Computed values

r2SCAN run on Sc3NiPd2Ga3 in P-62m, No. 189 finished: elastic stiffness constant C11 = 183 GPa, elastic stiffness constant C12 = 87.5 GPa, elastic stiffness constant C13 = 105 GPa, elastic stiffness constant C33 = 126 GPa, elastic stiffness constant C44 = 52.7 GPa
r2SCAN run on Ta4WMn5 in P4/mmm, No. 123 finished: elastic stiffness constant C11 = 510 GPa, elastic stiffness constant C12 = 143 GPa, elastic stiffness constant C13 = 142 GPa, elastic stiffness constant C33 = 509 GPa, elastic stiffness constant C44 = 106 GPa, elastic stiffness constant C66 = 106 GPa
r2SCAN run on HfTaMn2Ir2Al2 in P-4m2, No. 115 finished: elastic stiffness constant C11 = 302 GPa, elastic stiffness constant C12 = 67.0 GPa, elastic stiffness constant C13 = 157 GPa, elastic stiffness constant C33 = 220 GPa, elastic stiffness constant C44 = 112 GPa, elastic stiffness constant C66 = 21.7 GPa
r2SCAN run on Mo4SiB in P4/mcc, No. 124 finished: elastic stiffness constant C11 = 464 GPa, elastic stiffness constant C12 = 179 GPa, elastic stiffness constant C13 = 196 GPa, elastic stiffness constant C33 = 428 GPa, elastic stiffness constant C44 = 157 GPa, elastic stiffness constant C66 = 161 GPa
r2SCAN run on Au8Sb in I4/mmm, No. 139 finished: elastic stiffness constant C11 = 144 GPa, elastic stiffness constant C12 = 128 GPa, elastic stiffness constant C13 = 131 GPa, elastic stiffness constant C33 = 146 GPa, elastic stiffness constant C44 = 14.9 GPa, elastic stiffness constant C66 = 8.5 GPa
r2SCAN run on YbFe4Sb12 in Im-3 finished: elastic stiffness constant C11 = 174 GPa, elastic stiffness constant C12 = 24.2 GPa, elastic stiffness constant C44 = 44.0 GPa
r2SCAN run on TiPd2 in Immm, No. 71 finished: elastic stiffness constant C11 = 213 GPa, elastic stiffness constant C12 = 180 GPa, elastic stiffness constant C13 = 127 GPa, elastic stiffness constant C22 = 229 GPa, elastic stiffness constant C23 = 159 GPa, elastic stiffness constant C33 = 247 GPa
r2SCAN run on Sc2Mg5In in Amm2, No. 38 finished: elastic stiffness constant C44 = 16.2 GPa, elastic stiffness constant C55 = 30.3 GPa, elastic stiffness constant C66 = 21.0 GPa
r2SCAN+rVV10 run on C7H5AgN2 in P21/c, No. 14 finished: elastic stiffness constant C46 = -0.3 GPa
r2SCAN run on MnFe5Co6 in Immm, No. 71 finished: elastic stiffness constant C11 = 384 GPa, elastic stiffness constant C12 = 140 GPa, elastic stiffness constant C13 = 77.9 GPa, elastic stiffness constant C22 = 320 GPa, elastic stiffness constant C23 = 141 GPa, elastic stiffness constant C33 = 383 GPa
r2SCAN run on ScZrMnSi2 in C2/m, No. 12 finished: elastic stiffness constant C44 = 97.7 GPa, elastic stiffness constant C55 = 85.7 GPa, elastic stiffness constant C66 = 102 GPa, elastic stiffness constant C15 = -6.0 GPa, elastic stiffness constant C25 = -0.3 GPa, elastic stiffness constant C35 = 9.8 GPa
r2SCAN run on Nb5MoRu2 in I4/mmm, No. 139 finished: elastic stiffness constant C11 = 417 GPa, elastic stiffness constant C12 = 124 GPa, elastic stiffness constant C13 = 143 GPa, elastic stiffness constant C33 = 402 GPa, elastic stiffness constant C44 = 71.9 GPa, elastic stiffness constant C66 = 69.9 GPa